rhodium (100) surface with adsorbed NH3, 1.16 nm² of surface per periodic cell by harmonic free energies on rev-vdW-DF2 (remark: rough, and ignores reactions) => equilibrium adlayer density at 200 °C in 10 Pa NH3 0.9 per nm², equilibrium adlayer density at 300 °C in 10 Pa NH3 0.0 per nm², equilibrium adlayer density at 400 °C in 10 Pa NH3 0.0 per nm²